Within DD-r2SCAN, the nitrogen–vacancy complex (N_O–V_O) in rutile GeO2 (P42/mnm) (charge-state-specific ground-state geometry) (remark: not checked against measurements) is found to have a relaxation volume (charge state +1, electron reservoir at the VBM) of 3.5 Å^3, a ΔV_rel (q = +1, E_F = E_C) of 11.8 Å^3, a sensitivity of the defect formation energy to biaxial tensile strain in the (001) plane, charge state +1, electron chemical potential at the VBM of -65 meV/% and a strain coefficient of the formation energy for uniaxial stress along [100], tension positive, charge state q = +1, E_F = VBM of -17 meV/%.

Within HISS + one-dimensional multiphonon theory with HSE06 coupling, interstitial Ir in beta-Si3N4 (P63/m) (net spin 1 μB at charge 0 and 0 μB at charge -1) (remark: the carrier changes its orbital on the way; from an extrapolated curve; other routes probably dominate; such values missed their lab check badly, and real capture can be far faster) is found to have a hole capture cross section by direct multiphonon emission at 300 K for the defect in charge state -1 of 1.9e-24 cm².

Within DFT (r2SCAN), an aluminum-for-silicon substitution in orthorhombic NiSi (Pnma) (remark: not checked against measurements) is found to have a defect relaxation volume of 1.6 Å^3, a slope of the defect formation energy versus biaxial strain in the (001) plane (tensile positive) of -19 meV/% and a dE_f/dε (uniaxial stress ∥ [100], tensile ε > 0) of -6 meV/%.

The reaction Si (adatom) + Ga (top layer) → Si (top layer) + Ga (adatom) (an adatom's exchange into the top layer) on adsorbate-free GaN(11-20) (slab model with a 1.14 nm² lateral cell) was studied in HSE06-D3(BJ)//r2SCAN+rVV10 (remark: not checked against measurements), where its reaction energy equals -2.20 eV.

Within rev-vdW-DF2, SiBrI2 adsorbed on Si-terminated C54-TiSi2(111) (remark: this method missed its lab check) is found to have a formation energy ΔE_f with respect to gaseous HBr, SiH4, HI and H2 of -3.42 eV.

Within HSE06 on r2SCAN geometries, a Ga atom (bonded to 4 O at 1.80 to 1.89 Å) in a-InGaZnO4 cooled at a rate of 270 × 10¹² K/s (melt-quench model no. 6, without defects) (remark: such values missed their lab check; a learned potential made the glass) is found to have a nuclear quadrupole coupling constant C_Q of ⁷¹Ga of 22.0 MHz.

Within LDA on r2SCAN+rVV10 geometries, an isolated slab with 8 metal-atom layers built from bulk non-polar Pbcn HfO2 in the (101) orientation (Miller indices referred to a 4.9 × 5.7 × 5.2 Å cell, clean surface) (remark: not checked against measurements) is found to have a specific surface energy (mean of both faces) of 1.77 J m-2, a total energy relative to the bulk m-phase (P21/c) of 748.7 meV per cation, an energy of the uncleaved crystal above the bulk monoclinic phase (space group P21/c) of 184.9 meV per cation and an absolute difference in E_vac between the top and bottom surfaces of 0.00 eV.

Al(N(CH3)3) adsorbed on Ru(0001) was studied in rev-vdW-DF2, where its Bader net charge Q_ads equals 1.56 e, its work function change upon adsorption at one adsorbate per 1.02 nm² equals -2.22 eV and its upper end of the adsorbate's harmonic vibrational spectrum equals 3038 1/cm.

The etch step (*Ge)2(*GeH)GeH + HCl(g) → (*Ge)2(*GeH)GeCl + H2(g) (HCl replacing H) on Ge(100)-(2×1), with one H on each dimer atom (1.28 nm² cell) was studied in r2SCAN+rVV10 (remark: its k-points omit Γ, so the gap may be too wide), where its highest occupied level of the slab relative to the vacuum level before reaction equals -4.92 eV, its LUMO level of the slab before the etch step (E_vac = 0) equals -3.54 eV and its highest occupied orbital energy ε_HOMO of the slab relative to E_vac (post-step, any volatile product removed) equals -5.22 eV.

An In atom (bonded to 6 O at 2.10 to 2.24 Å) in amorphous oxide of In and Ga in the atomic ratio 2:1 (melt-quench model no. 1, without defects) was studied in HSE06 on r2SCAN geometries (remark: such values missed their lab check, which had only other elements; a learned potential made the glass; the sign means little, as η is near 1), where its QCC C_Q for In-115 equals 120 MHz.

Slip by 1/2[1-10] on the (111) plane in TiAl (P4/mmm) (3% compressive strain normal to the plane, including the work done against the constant normal stress) was studied in DFT (r2SCAN) (remark: not checked against measurements), where its maximum restoring stress, relaxation along the plane normal only equals 14.21 GPa.

Within DD-PBE0 on HSE06 geometries, the platinum–oxygen complex (Pt_Si–O_i) in diamond cubic Si (Fd-3m) (charge +1, spin 1/2, about Cs symmetry, nucleus: Si with 4 Si at 2.35 to 2.37 Å, 4.01 Å from the atom with the most spin, mean of 2 alike) (remark: probably depends on the cell's size) is found to have an atomic spin population (Voronoi partitioning) of 0.029 electrons.

outward diffusion of B at the Ta(110) surface (1.6 B atoms/nm², from its most stable site 2.15 to 4.3 Å deep to that up to 2.15 Å deep) was studied in RPBE on rescaled rev-vdW-DF2 geometries (remark: not checked against measurements), where its overall barrier height excluding zero-point energy equals 1.34 eV.

LiTaO3 (R3c) (LiNbO3 prototype, uniaxial deformation normal to the (10-10) plane, zero transverse strain) was studied in DFT (r2SCAN), where its bond distance r_Li–O (bond with the largest elongation, ε_tensile = 8.6%) equals 2.422 Å, its bond distance r_Li–O (bond with the largest elongation, ε_tensile = 9%) equals 2.460 Å, its bond distance r_Li–O (bond with the largest elongation, ε_tensile = 9.4%) equals 2.516 Å, its bond distance r_Li–O (bond with the largest elongation, ε_tensile = 9.8%) equals 2.560 Å, its bond distance r_Li–O (bond with the largest elongation, ε_tensile = 10.5%) equals 2.636 Å and its bond distance r_Li–O (bond with the largest elongation, ε_tensile = 12%) equals 2.786 Å.

Slip by 1/6[11-2] on (111) in Cu (Fm-3m) (under 3% tensile strain along the plane's normal, counting the work against that constant stress) was studied in RPBE on r2SCAN geometries (remark: not checked against measurements), where its γ_us (normal relaxation only) equals 108 mJ/m² and its generalized stacking fault energy (GSFE) at the end of the slip path, relaxed only normal to the fault plane equals 28.5 mJ/m².

Within PBEsol on HSE06 geometries, a phosphorus-for-aluminum substitution in corundum (Al2O3) (charge -3, spin 1/2, about C1 symmetry, nucleus: Al with 3 O at 1.79 Å, 2.31 Å from the atom with the most spin) (remark: this charge is never the stable one) is found to have a quadrupole coupling constant C_Q(²⁷Al) of 5.38 MHz and an atomic spin population (Voronoi partitioning) of 0.000 electrons.

the aqueous-phase reaction of Zn(OH)(OSn(OH)3)(H2O)2 with HF to give SnF(OH)3 and Zn(OH)2(H2O)2 (un-ionized molecules at 1 M in pure water, without explicit solvation) was studied in PBE0-D3(BJ)/SMD//B3LYP-D4 (remark: checked against only a few measurements; the continuum hydrates HF too weakly), where its free energy of reaction ΔG_r (T = 25 °C) equals -21.2 kJ/mol.

Within optB88-vdW//rev-vdW-DF2, AlH(acac)/Ni(111) (acac: acetylacetonate) (remark: the same calculation in rev-vdW-DF2 missed its lab check) is found to have a formation energy w.r.t. Al(s) + CH4(g) + H2O(g) + H2(g) of 1.44 eV.

Within PBE0-D3(BJ)/SMD//B3LYP-D4, OH⁻ attack on cluster-modeled low-k organosilicate (Si(CH3)(OH)2-OSiH3) in water with Si-O bond rupture (3 additional explicit water molecules, 1 M etchant, associative mechanism) (remark: this method missed its lab check; the change with temperature is unreliable) is found to have a common logarithm of the transition-state theory (TST) rate per bond per second in 1 molar etchant at 80 °C of 2.3.

electron-impact cracking of AlCl2(NC4H8) gas to AlCl2⁺ + NC4H8 + 2e⁻ (ligand: pyrrolidino) was studied in CCSD(T)//ωB97X-D3(BJ) (remark: not checked against measurements), where its thermodynamic threshold energy at 0 K equals 11.87 eV.

A Cl atom (bonded to Zr, and to Ti of the surface; one of 4 alike) of intact adsorbed ZrCl4 on clean TiN(100) (surface coverage 0.86 nm⁻²) was studied in r2SCAN ΔSCF on r2SCAN+rVV10 geometries (remark: its lab check passed, but had no case like this), where its binding energy of the Cl 2p3/2 photoemission line (zero at the Fermi level, calibrated using one measured line) equals 199.47 eV.

Within B3LYP-D4/C-PCM, the intermediate in the aqueous cleavage of the Si-N bond of Si(OH)3-NHSiH3 (a cluster model of silicon nitride) by HF with HCl (3 further explicit waters, etchant at 1 mol/L, its parts already together, associative path; at this point: adduct) is found to have a Si–N distance to the leaving group of 1.959 Å, a Si-F bond length (entering group) of 1.703 Å and a bond angle between the newly attached and departing groups of 179 deg.

Within r2SCAN+rVV10, a Cl atom (in Cl3Ti; bonded to Ti, and to Ru of the surface; one of 3 alike) of reacted TiCl4 (split into Cl3Ti (on Al and Ru) and Cl (on Al and Ru)) on bare RuAl(110) (coverage 1.00 per nm²) (remark: other products may be lower) is found to have a Cl–Ti bond length of 2.36 Å, a length of the Cl-Ru bond to the substrate of 2.55 Å and a vertical distance above the highest heavy atom of the adsorbate-free surface of 2.6 Å.

Within PBEsol (partly with r2SCAN force constants) + T-matrix and Boltzmann transport, a zirconium-for-carbon substitution in 3C-SiC (F-43m) (q = +2, Zr relaxed off-site to a vacancy–interstitial-like geometry, no electron–phonon scattering, defect density 1e20 cm⁻³) (remark: the same calculation in r2SCAN missed its lab check on dopants that give free carriers; from a small supercell, whose images affect the defect strongly) is found to have a mean rate of pure mass-difference scattering of phonons by defects at 2 THz of 0.75 ns⁻¹, a mean rate of pure mass-difference scattering of phonons by defects at 3 THz of 5.6 ns⁻¹, a mean rate of pure mass-difference scattering of phonons by defects at 4 THz of 35 ns⁻¹, a mean rate of pure mass-difference scattering of phonons by defects at 6 THz of 290 ns⁻¹, a mean rate of pure mass-difference scattering of phonons by defects at 8 THz of 84 ns⁻¹ and a mean rate of pure mass-difference scattering of phonons by defects at 12 THz of 77 ns⁻¹.

Within ωB97M-V/C-PCM//B3LYP-D4, the aqueous cleavage of the Si-Si bond of SiH3-SiH3 (a cluster model of silicon) by water (helped by H3PO4) (3 additional explicit water molecules, 1 M etchant, direct pathway without adduct formation) (remark: this method missed its lab check) is found to have a ΔG_RC relative to isolated reactants (T = 25 °C) of 34.3 kJ/mol, a free energy of the first transition state (Si–O bond formation, Si–Si bond breaking and hydrogen transfer) with respect to the isolated reactants at 25 °C of 151.4 kJ/mol, a free energy at 25 °C of the bond-cleaved intermediate with a new group on the centre, relative to the isolated reactants of 133.2 kJ/mol, a G_rel of the 2nd TS (3 H transfers, T = 25 °C, zero at isolated reactants) of 143.0 kJ/mol and a ΔG of the product complex vs. separated reactants (25 °C) of -49.0 kJ/mol.

the first transition state in the aqueous cleavage of the Si-O bond of Si(CH3)3-OSi(OH)3 (a cluster model of a silylated oxide or low-k film) by HF with acetic acid (3 further explicit waters, etchant at 1 mol/L, its parts already together, associative path; at this point: Si-F forms and 2 H transfers) was studied in ωB97M-V/SMD//B3LYP-D4, where its Si-O WBO (bond to leaving group) equals 0.43, its intrinsic atomic orbital (IAO) charge on the Si center equals 1.54 e, its IAO atomic charge on the departing O atom equals -1.01 e and its Wiberg bond order of the Si–F bond being formed equals 0.32.

Within r2SCAN + defect scattering theory, an aluminum-site vacancy in HfAl (Cmcm) (remark: not checked against measurements) is found to have a direction-averaged residual resistivity per atomic percent in the dilute limit of 28.0 μΩ cm per at.%, a specific residual resistivity along the a axis (dilute limit) of 11.7 μΩ cm per at.%, a specific residual resistivity along the b axis (dilute limit) of 39.7 μΩ cm per at.% and a residual resistivity increase per at.% of defects along [001], dilute limit of 32.6 μΩ cm per at.%.

Within harmonic transition-state theory on optB88-vdW//rev-vdW-DF2, the reaction Mo(NH2)I4* → Mo(NH2)I3* + I* on Mo/N-terminated β-Mo2N(001) (remark: the same calculation in rev-vdW-DF2 missed its lab check on barriers; the program warned about an electronic state; close to its periodic image, so may depend on the cell's size; no saddle, as the path falls straight to the products) is found to have a base-10 logarithm of the per-site reverse rate constant in s⁻¹ at 300 °C and unit coverages of 1.2.

Within ωB97M-V//r2SCAN+rVV10, 3-hexyne adsorbed on amorphous SiO2 with 4.1 OH/nm² (1.45 nm² of surface per supercell) (remark: not checked against measurements; one patch of a glass that a learned potential made; the slab has a lower form) is found to have an adsorption energy of the intact molecule, negative when bound of -0.86 eV.

Within ωB97M-V//ωB97X-D3(BJ), the gas-phase dissociative ionization e⁻ + GeCpCl3 → GeCl3⁺ + Cp + 2 e⁻ (remark: not checked against measurements) is found to have a thermodynamic threshold energy at 0 K of 11.03 eV.

gaseous MeOCH2CH2OMe (name: 1,2-dimethoxyethane) was studied in ωB97M-V//ωB97X-D3(BJ), where its VIE equals 9.87 eV and its adiabatic IP equals 8.88 eV.

Within DFT (r2SCAN), a near-interface As dangling bond back-bonded to one Al, one Ga and one In in Al2O3/As-terminated In0.5Ga0.5As(001) (1.1 Å into the In0.5Ga0.5As from interface 1, the upper As-terminated (001) face of In0.5Ga0.5As against Al2O3, total charge 0, reaction: among the atoms of As• + H2O, a step that breaks O-H and forms As-H) (remark: one path at one site in one model; a more direct path may be much lower; may include a change elsewhere in the stack; not checked against measurements) is found to have a forward activation energy of 0.34 eV.